Calculated properties

Crystal  Case  Functional  Remark  Result
a-InGaZnO4 dosed with 7.7 HCl per nm², starting from the bare surface  recoil ejection of GaCl from the surface, kick along the outward normal to the group GaCl as a whole with ligands that it shared with its neighbours, which has 3 Ga-O, 1 Ga-Cl and 1 Cl-Zn bonds to the surface and whose Ga lies 4.11 Å below the highest atom, 1.16 nm² cell at 0 K  PBEsol on r²SCAN geometries  not checked against measurements; a learned potential made the glass  unrelaxed binding energy of GaCl (cost of removal as a neutral unit, all atoms fixed) 8.61 eV
aminated monoclinic HfO2(001) with 3.8 bridging NH2 and 3.8 bridging OH per nm²  recoil ejection of O from the surface, O atom 1.25 Å below the topmost atom, with 2 O-Hf bonds to the surface, recoil along the outward surface normal, 1.06 nm² cell, 0 K  RPBE on r²SCAN geometries  not checked against measurements  unrelaxed binding energy of O (cost of removal as a neutral atom, all atoms fixed) 8.96 eV
initially bare Al(100), then modified (added F: 18.9 per nm²)  recoil ejection of F from the surface, kick along the outward normal to the F atom, which has 1 F-Al bond to the surface and lies 0.01 Å below the highest atom, 1.27 nm² cell at 0 K  RPBE on r²SCAN geometries  the same calculation in r2SCAN missed its lab check on differences between elements' cohesive energies  unrelaxed binding energy of F (cost of removal as a neutral atom, all atoms fixed) 6.91 eV
clean TiN(100) after replacing N with 2 O at 8.4 nm⁻²  recoil ejection of Ti from the surface, Ti atom 0.61 Å below the topmost atom, with 4 Ti-O bonds to the surface, recoil along the outward surface normal, 0.71 nm² cell, 0 K  r²SCAN+rVV10 on r²SCAN geometries  not checked against measurements; the free atom's calculated spin isn't the real one's  unrelaxed binding energy of Ti (cost of removal as a neutral atom, all atoms fixed) 15.34 eV
F/Si(111) with one F atop every surface Si atom  recoil ejection of Si from the surface, 0 K, 1.15 nm² cell, Si kicked outward along the normal, 4 Si-Si bonds to the surface, 2.36 Å below the topmost atom  PBEsol on r²SCAN geometries  the same calculation in r2SCAN missed its lab check on differences between elements' cohesive energies  unrelaxed binding energy of Si (cost of removal as a neutral atom, all atoms fixed) 9.00 eV
single-layer MoS2 loaded with 1.4 nm⁻² of added H  recoil ejection of H from the surface, primary knock-on atom H in the topmost position, 1 H–S bond to the slab, directed along the normal toward vacuum, 1.40 nm² cell, 0 K  PBEsol on r²SCAN geometries  not checked against measurements  unrelaxed binding energy of H (cost of removal as a neutral atom, all atoms fixed) 1.34 eV
initially bare Cu(111), then modified (added Br: 13.7 per nm²)  recoil ejection of CuBr from the surface, kick along the outward normal to the group CuBr as a whole with ligands that it shared with its neighbours, which has 3 Cu-Br and 1 Br-Cu bonds to the surface and whose Cu lies 1.39 Å below the highest atom, 0.66 nm² cell at 0 K  RPBE on r²SCAN geometries  the same calculation in r2SCAN missed its lab check on differences between elements' cohesive energies; may be of another electronic state than r2SCAN's  unrelaxed binding energy of CuBr (cost of removal as a neutral unit, all atoms fixed) 2.47 eV
Si0.5Ge0.5(100)-(2×1), with one H on each dimer atom, then modified (added HF: 2.4 per nm²)  recoil ejection of SiH2 from the surface, kick along the outward normal to the group SiH2 as a whole, which has 2 Si-Ge bonds to the surface and whose Si lies 2.95 Å below the highest atom, 1.22 nm² cell at 0 K  r²SCAN+rVV10 on r²SCAN geometries  not checked against measurements  unrelaxed binding energy of SiH2 (cost of removal as a neutral unit, all atoms fixed) 4.96 eV